Formula & Case & Method & Remark & Result \\
\hline
amorphous InGaZnO4 surface with OH at an areal density of 6.9 nm⁻² & N atom (in C8H25N4Zr; bonded to 2 C and Zr, and to Ga of the surface) of reacted Zr(NMe2)4 (turned into C8H25N4Zr (with H from the slab, on Ga and O)), coverage = 0.86/nm2 & r2SCAN ΔSCF on r2SCAN+rVV10 geometries & its lab check passed, but had no case like this; one small patch, and a learned potential made the glass; the surface is metastable, as it has a lower form; other products may be lower & N 1s core-level binding energy (CLBE, from the surface's pre-adsorption vacuum level, aligned to one measured peak) 403.30 eV \\
α-cristobalite SiO2(101) slab with single (Q3) silanols at a coverage of 4.9 nm⁻² & N atom (in CH5AlN; bonded to 2 H and Al; accepting an H bond from O) of the adsorbed product of the step O-AlMe2* + NH3 → O-AlMe(NH2)* + CH4 (earlier: AlMe3 monomer binds at O-H and loses Me as CH4), coverage = 0.61/nm2 & r2SCAN ΔSCF on r2SCAN+rVV10 geometries & not checked against measurements; the product may have lower forms & N 1s XPS peak shift in binding energy, referenced to N with 3 bonded H neighbours in NH3 vapour -1.56 eV; ΔBE_initial(N 1s) vs. N bonded to 3 H in NH3(g) 0.16 eV; final-state component ΔE_final of the N 1s shift from N bonded to 3 H in NH3 gas -1.72 eV \\
wurtzite zinc monoxide & substitutional vanadium on the zinc site, net charge +3 e & DFT-r2SCAN & - & V displacement from the ideal lattice site 0.02 angstrom \\
amorphous indium zinc oxide with an atomic In:Zn ratio of 1:1 & Zn atom (bonded to 4 O; 3.97 Å from the defect) at interstitial H (charge -1; as H on metal; nearest metals In at 2.0 Å, In at 2.0 Å, Zn at 2.8 Å, In at 2.9 Å and In at 3.8 Å) & DFT-r2SCAN & such values missed their lab check; a learned potential made the glass; usually not the lowest form at this charge; the sign means little, as η is near 1 & electric quadrupole interaction constant C_Q(⁶⁷Zn) 21.1 MHz; electric field gradient asymmetry parameter 0.98 \\
gas-phase dissociative ionization e⁻ + SiH2(OEt)2 → SiH(OEt)2 + H⁺ + 2 e⁻ & - & CCSD(T)//ωB97X-D3(BJ) & not checked against measurements & thermodynamic energy threshold E_thr at 0 K 17.67 eV \\
single rhodium adatom at the B-type step edge, with its triangular microfacet, on copper (111) & - & r2SCAN+rVV10 & the adatom is metastable, as it's lower once it enters or rearranges the surface & distance to the closest Cu atom at the foot of the step 2.44 angstrom; Bader charge at the step's foot -0.30 e; absolute value of the Hirshfeld magnetic moment at the step's foot 0.00 Bohr magnetons \\
the reaction NH3* + F* → NH2* + HF* on Mo(321) & - & RPBE//rev-vdW-DF2 & not checked against measurements & ΔrE for separately adsorbed species 0.85 eV \\
the reaction CH2CHCC* → CHCHCC* + H* on Al/Ir-terminated IrAl(110) & - & harmonic transition-state theory on rev-vdW-DF2 & this method missed its lab check on barriers & 200 °C forward rate constant, log10(k/s⁻¹) 9.8; 300 °C forward rate constant, log10(k/s⁻¹) 10.5; 400 °C forward rate constant, log10(k/s⁻¹) 11.0; log10(k_rev/s⁻¹) at 300 °C, per site at unit coverages 5.9 \\